Computed values

[r2SCAN] Ra2PoO4 [I4/mmm]: hole eff. mass (ab plane) = 0.094 mₑ